Calculated properties

[HSE06] N vacancy near the interface of pseudomorphic Al₀.₂₅Ga₀.₇₅N on GaN(0001), 1.0 Å deep in Al₀.₂₅Ga₀.₇₅N, from interface 1 (Ga-polar (0001) GaN against Al₀.₂₅Ga₀.₇₅N), 4-fold Ga coordinated (remark: one site in one model; a metastable level; this method missed its lab check): vertical CTL from q = +2 to q = +1 with respect to the GaN VBM = 1.36 eV, ionic relaxation energy in charge state +1 after a vertical transition from charge state +2 = 0.94 eV, vertical CTL from q = +1 to q = +2 with respect to the GaN VBM = -0.19 eV, ionic relaxation energy in charge state +2 after a vertical transition from charge state +1 = 0.61 eV, mass-weighted atomic displacement on charge capture or emission, ΔQ (+2/+1) = 3.6 amu^½ Å
[HSE06] V_N near the Al₂O₃/GaN(0001) interface, GaN (0001) Ga-face against Al₂O₃, interface 1, 1.5 Å into GaN, site bonded to 4 Ga (remark: one site in one model; a metastable level; the defect moves or rebonds away from this site; includes a wider rearrangement of the stack; not converged with the cell's size; this method missed its lab check; includes rebonding): vertical CTL from q = +2 to q = +3 with respect to the GaN VBM = 0.18 eV, ionic relaxation energy in charge state +3 after a vertical transition from charge state +2 = 1.87 eV, mass-weighted atomic displacement on charge capture or emission, ΔQ (+3/+2) = 11.5 amu^½ Å